When a sheet of SnGeSb4Te2Se6 is calculated with DFT (PBEsol), the theoretical bandgap is 0.36 eV.
When ordered Sn0.25Ge0.75F2 (No. 5) is calculated with HSE06@PBE, the theoretical bandgap is 4.71 eV.
When ordered In0.75Ga0.25Te0.375Se0.625 (No. 6) is calculated with r2SCAN+D3(BJ), the theoretical bandgap is 0.58 eV.
Experimentally, Ga0.75Al0.25As (alloy, F-43m) has a band gap of 1.81 eV (film, 300 K, direct, reflectivity). We ran HSE06@PBE on a (010)-oriented ordered Ga0.75Al0.25As surface (No. 8) (10.2 Å film) and found that its theoretical bandgap is 1.44 eV.
We ran DFT (PBE) on a (010)-oriented Mo2 Nb1 W2 surface (No. 69) (4.5 Å film) and found that its theoretical bandgap is 0.00 eV.
When a (100) surface slab of O2 Sn1 (about 7 Å thick) is calculated with r2SCAN+rVV10, the theoretical bandgap is 1.92 eV.
When a two-dimensional structure of ordered In0.5Ga0.5S0.5Se0.5 (No. 160) (4 layers) is calculated with HSE03, the theoretical bandgap is 1.44 eV.
When Bi2Te3 (R-3m) is measured, the band gap is 0.15 eV (300 K). We ran HSE06 hybrid DFT on Bi2Te3 (R-3m) and found that its theoretical bandgap is 0.56 eV.